{"compound": "clean m-HfO2(-111)", "system": "C atom (bonded to 3 H and C; 2.3 Å above the adsorbate-free surface's top heavy atom) of intact adsorbed AlEt3, adsorbate coverage of 0.76 per nm²", "method": "r2SCAN+rVV10", "minimum bond distance r_min(C–H) [angstrom]": 1.09, "longest C-H bond distance [angstrom]": 1.10, "bonded C–C distance [angstrom]": 1.54}